formula & space group & case & method & result \\
\hline
SrLu2O4 & Pnma & temperature: 300 & r2SCAN meta-GGA & lattice thermal conductivity along c at 300 K by the Boltzmann equation in r2SCAN 3.86 W/(m K) \\
KBaZn4As4 & P4/mmm & - & r2SCAN+rVV10 & net moment 0.0 μB/atom \\